First-principles data

NaBa$_{4}$Be$_{2}$Zr$_{2}$B$_{6}$O$_{18}$ICl$_{2}$ in P4$_{2}$nm by r²SCAN → minimum principal piezoelectric strain coefficient for a field along the polar axis -5.9 pC/N, highest piezoelectric coupling k² for thickness-shear vibration 13.3 %, highest e$_{31}$,f of a substrate-clamped film 0.68 C/m2, (e$_{31}$,f²/ε)_max 5.3 GPa